crystal  system  theory  remark  minimum segregation energy over all sites, relative to a substitutional site in bulk NiSi2 (negative if bound) [eV]
Cl on the Ni site at the Σ11 (113)[1-10] symmetric tilt grain boundary in fluorite NiSi2  area per solute atom of 0.72 nm²  DFT-r2SCAN  not checked against measurements; the solute relaxes over 1 Å off that site  -2.61